Calculated properties

With r²SCAN+SOC, we obtain for the HfPdCu (100) surface (I4mm, no. 107) (d_slab = 8.4 Å) a N(E) within ~0.2 eV of E_F of 0.684 states/eV per atom.
Calculations on the Au4In (100) surface (I4/m, no. 87) (d_slab = 6.6 Å) with GGA-PBEsol (remark: doubtful) yield a N(E) within ~0.2 eV of E_F of 0.241 states/eV per atom.
With GGA-PBEsol, we obtain for the AgF3 (100) surface (Pnma, no. 62) (d_slab = 8.6 Å) a N(E) within ~0.2 eV of E_F of 0.347 states/eV per atom.
Calculations on the (001) surface of RuRh5Al6 (Immm) (6.3 Å film) with MGGAC (remark: doubtful) yield a N(E) within ~0.2 eV of E_F of 0.398 states/eV per atom.
With HSE, we obtain for a (110) film of Y2RuCo (roughly 7 Å in thickness, outermost Co sites occupied by Fe) a N(E) within ~0.2 eV of E_F of 0.564 states/eV per atom, a degree of spin polarisation around E_F of -18.40 % and a max. atomic spin moment m_s of 2.842 Bohr magnetons.
Calculations on hcp Al with HSEsol yield a N(E) within ~0.2 eV of E_F of 0.366 states/eV per atom and a mean magnitude of the group velocity on the Fermi surface of 16.56 10⁵ m/s.
With GGA-PBEsol, we obtain for the TiMo6 (100) surface (Fmmm, no. 69) (d_slab = 6.3 Å) (remark: doubtful) a N(E) within ~0.2 eV of E_F of 1.369 states/eV per atom.
Calculations on a sheet of HfSbSe4 (C2/m, no. 12) (1-layer slab) with HSE06+D3(BJ) yield a N(E) within ~0.2 eV of E_F of 0.302 states/eV per atom.
Calculations on PuGe3 (Pm-3m) with GGA-PBEsol (remark: not the ground state) yield a N(E) within ~0.2 eV of E_F of 1.598 states/eV per atom, a mean magnitude of the group velocity on the Fermi surface of 2.103 10⁵ m/s, a degree of spin polarisation around E_F of 61.54 % and a max. atomic spin moment m_s of 4.568 Bohr magnetons.
Calculations on the LaNb2Al4 (100) surface (I4/mmm, no. 139) (d_slab = 7.0 Å) with GGA-PBEsol yield a N(E) within ~0.2 eV of E_F of 0.801 states/eV per atom.
Calculations on the CaPb (110) surface (P4/mmm, no. 123) (d_slab = 20.1 Å) with SOGGA yield a N(E) within ~0.2 eV of E_F of 0.498 states/eV per atom.
With r²SCAN, we obtain for the Ti5MnRh4 (101) surface (P4/mmm, no. 123) (d_slab = 5.8 Å) a N(E) within ~0.2 eV of E_F of 0.981 states/eV per atom.